DFT results

Within hybrid DFT (HSE06), N on O's site in amorphous In-Ga-Zn oxide (In:Ga:Zn = 1:2:1) (at an O site originally bonded to Ga at 1.86 Å, In at 2.06 Å, In at 2.16 Å) (remark: a learned potential made the glass; not checked against measurements, and a related check on crystals missed; a single hole may be bound too weakly; one site in one model; may include the glass's own relaxation) is found to have a correlation energy U including structural relaxation of 0.34 eV.

interstitial H in amorphous In-Ga-Zn oxide (In:Ga:Zn = 1:4:1) (charge +1, as a hydroxyl whose O is bonded to Ga at 1.94 Å, In at 2.09 Å, with the next O 1.62 Å from H) was studied in DFT (r2SCAN) (remark: a learned potential made the glass; this method's wavenumbers just missed their lab check), where its harmonic O–H stretch wavenumber equals 3231 cm-1, its length of the O–H bond equals 0.987 Å and its net Bader charge of H equals 0.62 e.

The etch step (*O)3SiF + HF(g) + H2O(g) → (*O)2SiF2 + *OH + H2O(g) (HF breaking the Si-O back bond, with H2O as the proton's relay) on amorphous SiO2 with 1.4 free OH per nm² (at the Si that starts bonded to F at 1.58, O at 1.62, O at 1.64 and O at 1.66 Å, whose 1.66 Å bond breaks, 1.45 nm² cell) was studied in r2SCAN+rVV10 (remark: not checked against measurements; one patch of a glass that a learned potential made; one site of one small amorphous model; other bonds change too; the surface is metastable, as it has a lower form), where its overall reaction energy (isolated reactants to isolated products) equals -1.96 eV and its E_des of the gaseous product equals 0.54 eV.

gaseous AuMe(N2) (name: (dinitrogen)(methyl)gold) was studied in PBE0-D3(BJ)//ωB97X-D3(BJ) (remark: not checked against measurements), where its IP_vert equals 9.27 eV, its first adiabatic ionization energy equals 9.15 eV, its EA (adiabatic) equals 0.16 eV and its vertical detachment energy (VDE) of the anion equals 0.86 eV.

Within DFT (r2SCAN), Pb-doped antipolar orthorhombic Pbca Hf₀.₅Zr₀.₅O₂ with 9.38% Pb on the cation sites and 4.69% charge-compensating O vacancies on the O sites (zero pressure, one Zr₁₅Hf₁₄Pb₃O₆₁ SQS) (remark: not checked against measurements) is found to have a theoretical energy gap (counting any defect levels) of 3.30 eV.

Within LAK + Landauer transport, interstitial F at the Σ9 (221)[1-10] symmetric tilt grain boundary in CsCl-type RuAl (1.25 solute atoms per nm²) (remark: the same calculation in r2SCAN missed its lab check on pure metals' clean boundaries; may not be converged) is found to have a ΔγGB (specific resistance change from the clean GB) of 0.241 fΩ m², a resistance-area product of 1.14 fΩ m², a mean electron reflectivity of 61.1 % and a Landauer conductance per unit area of 0.5353 ×10¹⁵ S/m².

the reaction SiICH3* → CH3* + SiI* on Si-terminated hexagonal MoSi2(10-11) was studied in r2SCAN+rVV10//rev-vdW-DF2 (remark: the same calculation in rev-vdW-DF2 missed its lab check), where its activation energy (Ea) relative to the adsorbed reactant state equals 1.28 eV.

Within HSE06 on r2SCAN+rVV10 geometries, a stack of α-In2Se3-type In2S3 (fourfold side up), α-In2Se3-type In2S3 (fourfold side down) and α-In2Se3-type In2S3 (fourfold side down) (bottom to top) in AcBbA BaAcB AbBcA stacking (atomic planes listed from the bottom, A/B/C for anions and a/b/c for cations) (remark: not checked against measurements; rough, as the gap is nearly or fully closed) is found to have a CBM weight on layer 2 from the bottom of 48 % and a CBM weight on layer 3 from the bottom of 2 %.

the gas-phase reaction PdCl2(PMe3)2 → PdCl2(PMe3) + PMe3 was studied in a collision-limit estimate on PBE0-D3(BJ) (remark: not checked against measurements), where its log10 of an upper bound on the high-pressure rate constant in s⁻¹ at 200 °C equals -0.4, its log10 of an upper bound on the high-pressure rate constant in s⁻¹ at 300 °C equals 3.0 and its log10 of an upper bound on the high-pressure rate constant in s⁻¹ at 400 °C equals 5.4.

Within r2SCAN+rVV10 on rescaled r2SCAN geometries, B trapped at a vacancy of Ti in TiC in Fm-3m (remark: not checked against measurements; the lone vacancy reconstructs, with host C displaced off the lattice sites) is found to have a common logarithm of the vacancy content per matrix atom that puts half of the B in B–vacancy complexes at 100 °C of -43.8, a common logarithm of the vacancy content per matrix atom that puts half of the B in B–vacancy complexes at 400 °C of -24.6 and a common logarithm of the vacancy content per matrix atom that puts half of the B in B–vacancy complexes at 800 °C of -15.7.

Within HSE06 on r2SCAN geometries, an In atom (neighbours O at 2.01, 2.13, 2.25, 2.49 and 2.58 Å; nearest metal Ga at 3.13 Å; 2.06 Å from the defect) with the most spin in its sphere at an O vacancy (charge +1; the missing O was bonded to 3 In and 1 Zn; nearest metals In at 2.1 Å, In at 2.3 Å, In at 2.4 Å, Zn at 2.4 Å and Zn at 3.0 Å) in amorphous InGaZnO₄ (a-InGaZnO₄) (remark: a learned potential made the glass; it may ionize in a larger cell; this form is never the stable one in HSE06) is found to have a s-orbital spin population in the atom's PAW sphere of 0.121 electrons, an on-site p spin magnetisation within the PAW radius of 0.057 electrons and a d-projected spin population within the atomic PAW sphere of 0.002 electrons.

PF₃/CoSi(100), Co/Si-terminated surface (supercell area of 1.17 nm²) was studied in optB88-vdW//rev-vdW-DF2 (remark: not checked against measurements), where its average E_ads at 0.9 adsorbates/nm², negative for exothermic adsorption equals -1.84 eV, its average E_ads at 1.7 adsorbates/nm², negative for exothermic adsorption equals -1.85 eV, its average E_ads at 2.6 adsorbates/nm², negative for exothermic adsorption equals -1.87 eV, its average E_ads at 3.4 adsorbates/nm², negative for exothermic adsorption equals -1.88 eV, its average E_ads at 4.3 adsorbates/nm², negative for exothermic adsorption equals -1.87 eV and its average E_ads at 5.1 adsorbates/nm², negative for exothermic adsorption equals -1.86 eV.

An O atom (neighbours Ga at 1.86 Å (which has 4 O), Zn at 1.87 Å (4 O), In at 2.16 Å (5 O); 3.18 Å from the defect) at an O vacancy (charge +1; the missing O was bonded to 1 In and 2 Zn; nearest metals In at 2.0 Å, Zn at 2.1 Å, Zn at 2.2 Å, In at 3.3 Å and Ga at 3.5 Å) in amorphous oxide with a metal composition of In:Ga:Zn = 3:1:2 was studied in HSE06 on r2SCAN geometries (remark: not checked against measurements; a learned potential made the glass; this form is never the stable one in HSE06), where its ¹⁷O isotropic hfcc equals -45.2 MHz, its ¹⁷O hyperfine principal value (smallest in magnitude) equals -30.0 MHz, its oxygen-17 principal hyperfine parameter A of intermediate magnitude equals -30.0 MHz and its largest-magnitude ¹⁷O A-tensor principal component equals -75.5 MHz.

Within PBE0-D3(BJ) on r2SCAN+rVV10 geometries, the reaction Si-O + H2O → Si-OH + H-O of one molecule with one Si-O bond in organosilicate glass (SiCOH) with one methyl group to each Si (modelled as Si22C22O33H66) (at one 1.62 Å bond picked as typical, with the attacked Si bonded to 3 O and 1 C, and the leaving O to 2 Si at an angle of 168° to the bond) (remark: the same calculation in r2SCAN+rVV10 missed its lab check on reaction energies; the glass is a bond-switching model) is found to have an overall reaction energy from the free gas molecule and guest-free glass to the product (negative if downhill) of -0.13 eV.

Within B2GP-PLYP-D3(BJ)//ωB97X-D3(BJ), dissociative electron attachment to gas-phase SiCl₂(OH)₂ producing SiCl₂(OH)⁻ and OH (remark: not checked against measurements) is found to have a thermochemical onset at 0 K of 3.11 eV.

one Au atom on substrate-free monolayer 1H-MoS₂ with a Mo-centred vacancy including three of its first-shell S atoms (cut from the top face) was studied in r2SCAN+rVV10 (remark: not checked against measurements; leaving the opening costs more), where its trans-sheet penetration energy barrier measured from the deepest adsorption or binding site equals 0.69 eV.